KV4(P4O13)(PO4)(P2O7) [P-1] / r²SCAN+U / net magnetic moment 0.00 μB per atom
Co1 Cr4 Ir3 [I4/mmm] / r²SCAN / formation energy -0.12 eV per atom
C2 In1 Sn1 Zr4 [P-6m2] / r²SCAN / formation energy -0.86 eV per atom
YbRu2Ge2 [I4/mmm] / r²SCAN / electrons per atom (filled shells, Ge 4s) 1.2 / band centre from the Fermi level (filled shells, Ge 4s) -9.24 eV / electrons per atom (filled shells, Ge 4p) 2.7 / band centre from the Fermi level (filled shells, Ge 4p) -3.46 eV
C10H15N5O6PbS2 [P-1] / r²SCAN+rVV10 / mean Bader charge (Pb) 1.36 e / mean Bader charge (C) 0.67 e / mean Bader charge (O) -1.28 e / mean Bader charge (N) -1.28 e / mean Bader charge (H) 0.37 e / mean Bader charge (S) 0.27 e
Y2CoIn8 [P4/mmm] / r²SCAN / net magnetic moment 0.00 μB per atom
Ti12IrIn3 [P4/mmm] / r²SCAN / nearest neighbours (Ti–Ir) 2.71 Å / nearest neighbours (Ti–Ti) 2.71 Å / nearest neighbours (Ti–In) 2.93 Å
Sr3SiCl2 [Immm] / HSE / theoretical least direct gap 0.55 eV / theoretical band gap with spin-orbit coupling 0.41 eV / theoretical least direct gap with spin-orbit coupling 0.55 eV